First-principles data

interstitial O$_2$ in amorphous Ga-Zn-O (Ga:Zn = 5:1), located by a void, where at net charge 0 it sits as triplet molecular O$_2$, one end forming a 2.46 Å Zn–O bond and the other O free of metal bonds; HSE06 (relaxed in HSE06) (remark: a learned potential made the glass; not checked against measurements, and a related check on crystals missed; one site in one model); effective correlation energy U 0.14 eV
O-site N dopant in amorphous InGaZnO (In/Ga/Zn = 1/1/4), O site, d(O–Ga) = 1.84, 1.88 Å and d(O–Zn) = 2.02, 2.25 Å in the pristine structure; HSE06 (relaxed in HSE06) (remark: a learned potential made the glass; not checked against measurements, and a related check on crystals missed; one site in one model; includes a lasting rearrangement of the glass); effective correlation energy U -0.62 eV
near-interfacial O_i defect in an a-Al$_2$O$_3$/a-InGa$_3$Zn$_2$O$_8$ stack, 0.9 Å into the amorphous InGa3Zn2O8 from interface 2, bonded to 1 Al + 1 Ga + 1 O at charge +2, bonded to 1 Ga + 1 In + 1 Zn at charge -2; r²SCAN (remark: one site in one model; includes a wider rearrangement of the stack; the defect moves or rebonds away from this site; not converged with the cell's size; its depth differs with its charge; the same calculation in HSE06 missed its lab check); effective U for charge state 0 0.76 eV; effective U for charge state -1 -0.24 eV
interstitial O near the interface of amorphous HfO2 on amorphous InGaZnO4, 0.5 Å into the amorphous HfO2 from interface 1, bonded to 1 O + 1 Zn at charge +2, bonded to 1 Hf + 1 In + 1 Zn at charge -2; HISS (remark: one site in one model; its depth differs with its charge; the same calculation in HSE06 missed its lab check); effective U for charge state 0 1.44 eV
substitutional nitrogen impurity (N_O) in an amorphous oxide of In and Ga in the atomic ratio 1:1, at an O position whose bonds measured 1.88 and 1.93 Å to Ga and 2.17 Å to In before the defect was introduced; HISS (remark: a learned potential made the glass; not checked against measurements, and a related check on crystals missed; a single hole may be bound too weakly; one site in one model); effective correlation energy U -0.27 eV
intact O$_2$ molecule in the interstitial space of amorphous In–Ga–Zn oxide (In/Ga/Zn = 3/2/1), mean of void-adjacent sites; DD-PBE0 (remark: a learned potential made the glass; not checked against measurements, and a related check on crystals missed); effective correlation energy U 0.27 eV
oxygen vacancy (V_O) close to the interface between amorphous Al$_2$O$_3$ and amorphous In$_3$GaZn$_2$O$_8$, 0.4 Å deep in the a-Al$_2$O$_3$ layer measured from interface 2, bonded to 2 Al and 2 Zn; HISS (remark: one site in one model; a lower structure may be missing; the same calculation in HSE06 missed its lab check); effective U for charge state +1 -2.40 eV
interstitial H near the Al$_2$O$_3$/Al$_{0.25}$Ga$_{0.75}$N(0001) interface, 1.2 Å into amorphous Al$_2$O$_3$ from interface 1, Ga face (0001) of Al$_{0.25}$Ga$_{0.75}$N against Al$_2$O$_3$, bonded to 1 O at charge +1 and to 1 Al at charge -1; r²SCAN (remark: one site in one model; the H stays a proton, with its electrons on the stack's own atoms; its depth differs with its charge; the same calculation in HSE06 missed its lab check); effective U for charge state 0 -1.00 eV